Computed values

BaSr<sub>2</sub>P<sub>2</sub>O<sub>8</sub> (#166) (+4.5% biaxial strain in (0001), no Poisson relaxation) was studied in RPBE, where its effective mass of electrons equals 0.43 m_0.

PZT 50/50 (#123) (P = 7.5 GPa) was studied in DFT (PBEsol) (remark: doubtful), where its effective mass of electrons equals 0.72 m_0.

Within r2SCAN meta-GGA, otavite (cadmium carbonate) (biaxial ε<sub>∥</sub> = +0.75%, (10-10) plane) is found to have an effective mass of electrons of 0.57 m_0.

CdP2 (I4122) was studied in DFT (PBEsol), where its effective mass of electrons equals 0.29 m_0.

In the lab, ZnS (phase not stated) shows an electron mass of 0.28 m_e (300 K). 4H-ZnS (P63mc) was studied in r2SCAN meta-GGA, where its effective mass of electrons equals 0.20 m_0.

MgZn<sub>3</sub>O<sub>4</sub> (#25) (biaxial ε<sub>∥</sub> = +0.75%, (001) plane) was studied in SCAN, where its effective mass of electrons equals 0.24 m_0.

YSc<sub>2</sub>GaN<sub>4</sub> (#119) was studied in DFT (PBE), where its effective mass of electrons equals 0.28 m_0.

A 2D sheet of GeBiInTe<sub>4</sub> (ε<sub>biax</sub> = +1% in plane) was studied in DFT (PBE), where its effective mass of electrons equals 0.25 m_0.

Within DFT-LDA, Y3In5N8 (Cmm2) (+1.2% biaxial strain in the (001) plane) is found to have an effective mass of electrons of 0.18 m_0.

Within PBE+D3(BJ), SrSnS<sub>3</sub> (#62) (ε_[100] = +1.5%, uniaxial) is found to have an effective mass of electrons of 0.55 m_0.

PbZnI<sub>4</sub> (#156) (+2.4% biaxial strain in (0001), no Poisson relaxation) was studied in PBE+D3(BJ), where its effective mass of electrons equals 0.53 m_0.

Experiment gives SiO2 (amorphous) an electron mass of 0.5 m_e (film, tunnelling effective mass, thermally grown thin oxide, Fowler-Nordheim tunnelling). Within DFT (PBE), β-tridymite silicon dioxide (shear strain of +0.75% between the [0001] and [1-100] directions) is found to have an effective mass of electrons of 0.59 m_0.